| Formula | Symmetry | Theory | Result |
|---|---|---|---|
| tetragonal Au3 Mg1 Zr2 | P4/mmm, #123 | r2SCAN meta-GGA | maximum ρλ over the transport axes 16.4 ×10⁻¹⁶ Ω m² |
| orthorhombic Mn1 Ni1 Rh3 | Pnma, #62 | r2SCAN meta-GGA | manganese electric field gradient (Vzz) -0.31 ×10²¹ V/m²; asymmetry parameter of the electric field gradient at Mn 0.15; magnitude of CQ(Mn) 2.46 MHz; highest nuclear quadrupole resonance frequency of manganese 0.736 MHz; nickel electric field gradient (Vzz) 0.96 ×10²¹ V/m²; asymmetry parameter of the electric field gradient at Ni 0.54 |
| hexagonal Cu2 Ir3 Y1 | P6/mmm, #191 | r2SCAN meta-GGA | distance between the nearest iridium and copper atoms 2.53 Å; distance between the nearest yttrium and copper atoms 3.03 Å |
| monoclinic C₉H₇NO₄ | P2₁, #4 | r²SCAN+rVV10 | distance between the nearest hydrogen and oxygen atoms 1.01 Å; distance between the nearest carbon and hydrogen atoms 1.08 Å; distance between the nearest oxygen and nitrogen atoms 1.23 Å; distance between the nearest carbon and oxygen atoms 1.24 Å; distance between nearest carbon atoms 1.34 Å |